Calculated properties

Within HSE06, the Al_Ge defect in α-quartz GeO₂ in No. 152 (charge 0, spin 1/2, about C1 symmetry, nucleus: Ge with 4 O at 1.73 to 1.75 Å, 3.71 Å from the atom with the most spin) (remark: HSE06, which gave the structure, may spread the hole too far) is found to have a nuclear quadrupole coupling constant CQ of ⁷³Ge of -14.2 MHz, an asymmetry parameter η of 0.69 and a Voronoi spin population of the atom of -0.001 electrons.